Formula & Symmetry & Case & Method & Remark & Result \\
\hline
ErSiO & R-3m, no. 166 & - & HSE06 & 4f levels left out & calculated VBM–CBM gap 1.2 eV \\
K$_6$CdBr$_8$ & Fm-3m, no. 225 & - & r²SCAN+rVV10 & - & calculated minimum direct energy gap 4.01 eV \\
Co$_4$Ir & I4/m, no. 87 & - & r2SCAN & - & enthalpy of formation 0.0 eV/atom \\
K2ZnGe2O6 & C2221 & - & G0W0 with the Bethe-Salpeter equation (from r²SCAN) & - & calculated G0W0+BSE optical gap 5.30 eV; energy of the lowest-lying direct excitonic state at the G₀W₀+BSE level 5.30 eV; calculated excitonic binding energy entering the optical bandgap 0.65 eV \\
Ca2MgO3 & P-3m1 & Na on Ca's site & r²SCAN, against HSE06's band edges & - & E$_A$ − E$_V$ 0.96 eV; trap depth of the deepest defect level, relative to the nearest band edge 0.96 eV \\
AgTaWO6 & R3 & (11-20) surface & band alignment in G0W0 (on r²SCAN's bands) & a learned potential puts a cut that couldn't be used 0.31 J/m² lower & E$_{vac}$ − E$_{VBM}$ at the G0W0 level 8.75 eV; EA (G0W0, most stable surface) 5.45 eV \\
Mg$_2$GaSbN$_4$ & Pmn2$_1$, no. 31 & - & a calculation of effective masses (r²SCAN on HSE06's structure, without spin-orbit coupling) & - & electron effective mass in the lightest direction 0.18 m_0; electron effective mass in the heaviest direction 0.23 m_0; electron density-of-states effective mass 0.20 m_0; CB to CB+1 separation ΔE at the CBM k-point 2.00 eV; smallest splitting between the lowest and next conduction bands near the conduction band minimum 1.87 eV; splitting between the spin-up and spin-down conduction band minima 0.00 eV \\
SrZn$_4$O$_5$ & P3m1, no. 156 & - & DD-RSH-CAM with spin-orbit coupling & - & calculated VBM–CBM gap 2.8 eV \\
Y$_7$HfPd$_8$Bi$_8$ & F-43m, no. 216 & - & r2SCAN & - & calculated VBM–CBM gap 0.0 eV \\
Mg2NiO3 & C2/m & - & r²SCAN+U+rVV10 & - & density ρ 4.69 g/cc; energy above the convex hull of competing phases 8 meV/atom \\
Na$_2$CdSnS$_4$ & Pmn2$_1$, no. 31 & - & r2SCAN & - & magnetization M 0.0 μ_B/atom \\
Ti$_3$GaC & Pm-3m, no. 221 & - & PBEsol & - & enthalpy of formation -0.7 eV/atom \\
V6CrSi & Pm-3 & (201) surface & r2SCAN & - & E$_{vac}$ − E$_F$ 4.4 eV \\
Th$_5$BSb$_4$ & I4/m, no. 87 & - & r²SCAN+rVV10 & - & G 42 GPa; modulus of elasticity 109 GPa \\
andalusite-type Al$_2$GeO$_5$ & - & neutral Al vacancy & r2SCAN & - & net magnetic moment of the vacancy supercell relative to the pristine supercell 1 μB \\
Cs$_2$ZnSnTe$_4$ & I-42m, no. 121 & - & r2SCAN & - & density ρ 5.09 g/cc; energy above the convex hull of competing phases 10 meV/atom; atomization energy per atom 2.70 eV/atom \\